Simulation summary

- InRh₃Sc₂ [P-3m1]: DFT (r2SCAN) absorptive part of the interband relative permittivity at 3 eV 9.7, absorptive part of the interband relative permittivity at 5 eV 13